When GaMg<sub>2</sub>N<sub>4</sub>Sb [Pmc2<sub>1</sub>, orthorhombic] is calculated with r2SCAN, the CBM effective mass is 0.18 mₑ.
We ran PBEsol on the (100) surface of Y5SiSe5 [C2/m] (12.1 Å film) and found that its density of states N(E) averaged over approximately E<sub>F</sub> ± 0.2 eV is 0.257 states/eV per atom.
We ran HISS on InAl3P4 [Cm] and found that its computed energy gap is 2.73 eV.
When BaCaSn(001) [Pnma, orthorhombic] (t<sub>film</sub> = 19.1 Å) is calculated with HSE06, the electron affinity is 1.87 eV.